Calculated properties

tetragonal dihafnium nitride [P4_2/mnm], neutral V_N defect by r²SCAN with the RPA's correction => energy to create a vacancy of the most electronegative constituent (RPA-corrected) 3.54 eV
tetragonal NaLiS [P4/nmm], neutral V_S defect by r²SCAN with the RPA's correction => energy to create a vacancy of the most electronegative constituent (RPA-corrected) 5.22 eV
MoB3 [R-3m], neutral B vacancy by r²SCAN with the RPA's correction => energy to create a vacancy of the most electronegative constituent (RPA-corrected) 2.15 eV